Calculated properties

At the r2SCAN level, the (102) surface of Cd2OSe in I-42d shows an ionization energy of 5.81 eV.